Computed values

Compound	Space group	Case	Method	Remark	Result
WNi$_{2}$Al	#225	under 12 GPa pressure	EAM (force field)	without LO-TO splitting	highest-frequency Γ mode without LO–TO splitting 319 1/cm
BaCd$_{2}$P$_{2}$	#164	(11$\bar{2}$0) plane strained biaxially by +0.5%	DFT-PBE	-	softest optical mode frequency at q = 0 (negative if unstable) 66.29 1/cm
TaNiAl$_{2}$	#119	-	DFT-PBE	-	N(E) within ~0.2 eV of E$_{F}$ 0.781 states/eV per atom; average Fermi velocity 3.196 10⁵ m/s
Pd$_{2}$NiPtGe$_{4}$	#6	(100) plane strained biaxially by +3%	SevenNet-l3i5 (machine-learned potential)	-	strain energy E$_{s}$ 9.622 meV per atom; mean biaxial stress (tension positive) 3.258 GPa
In3GaS6	R3	+1.5% uniaxial strain along [11-20]	DFT-PBE	-	mean lateral strain ε$_{lat}$ -0.509 %
Na$_{2}$HgSiO$_{4}$	#20	-	DFT-r2SCAN	-	mass density 4.875 g/cc; average nearest-neighbor distance 1.868 Å; a 7.820 Å; length of lattice vector b 8.361 Å; cell parameter along the c axis 7.057 Å; ⟨d⟩ from the Hg site to its 4 NNs 2.255 Å
CrTaO$_{4}$	#31	alternating spin-up and spin-down (001) planes	DFT-PBEsol	-	magnetic moment per atom 0.00 μ_B/atom
ordered AlP$_{0.5}$Sb$_{0.5}$	#156	-	PET-OMat-S (machine-learned potential)	without LO-TO splitting	highest-frequency Γ mode without LO–TO splitting 395 1/cm